Computed values

[r2SCAN] TaNbAsP [Pmm2], (001)-plane biaxial strain: -1%: longest distance from Ta to its first shell of neighbours = 2.609 Å, strain normal to the (001) plane = 0.939 %
[r2SCAN] Li2TaNbO6 [Amm2], +1% biaxial strain in the (001) plane: longest distance from Ta to its first shell of neighbours = 1.979 Å, strain normal to the (001) plane = -1.263 %
[r2SCAN] Co4ZrTaSi4 [Cmmm], -1.6% biaxial strain in the (001) plane: longest distance from Ta to its first shell of neighbours = 2.980 Å, strain normal to the (001) plane = 0.971 %
[r2SCAN] V2TaSn [Cmcm], (001)-plane biaxial strain: -1.5%: longest distance from Ta to its first shell of neighbours = 3.342 Å, strain normal to the (001) plane = 1.122 %
[r2SCAN] Ta6O [C2/m], +2.4% biaxial strain in the (001) plane: longest distance from Ta to its first shell of neighbours = 2.287 Å, strain normal to the (001) plane = -2.324 %
[r2SCAN] TaPt [Cmcm], (010)-plane biaxial strain: +1.5%: longest distance from Ta to its first shell of neighbours = 2.844 Å, strain normal to the (010) plane = -1.224 %
[r2SCAN] CrB-type tantalum monoboride, (001)-plane biaxial strain: -0.8%: longest distance from Ta to its first shell of neighbours = 2.533 Å, strain normal to the (001) plane = 0.451 %
[r2SCAN] InTaO4 (indium tantalate) [C2/m], [010] axis strained uniaxially by +0.75%: longest distance from Ta to its first shell of neighbours = 2.258 Å, mean transverse strain = -0.238 %